Simulation summary

With LAK on r²SCAN geometries, we obtain for an In atom (bonded to 6 O; 3.33 Å from the defect) at interstitial H (charge -1; as a hydroxyl; nearest metals Ga at 2.3 Å, In at 2.4 Å, In at 2.6 Å, Zn at 2.7 Å and In at 2.9 Å) in amorphous In-Ga-Zn-O (In:Ga:Zn = 2:1:2) (remark: such values missed their lab check, which had only other elements; a learned potential made the glass; metals trap two of the electrons, and in HSE06 such forms are almost never as stable as charge +1; the sign means little, as η is near 1) a quadrupole coupling C_Q of ¹¹⁵In of -150 MHz.
Calculations on the coherent twin interface on the (111) plane in GaSb in #216 (rotation twin, in-plane biaxial strain of −2%, repeat distance 36 Å along the normal) with TASK on r²SCAN geometries (remark: not checked against measurements; a shift away from the gap comes only from the repetition) yield a theoretical band gap narrowing of 0.003 eV, a valence band edge relative to the perfect crystal's of 0.011 eV and a conduction band edge relative to the perfect crystal's of 0.008 eV.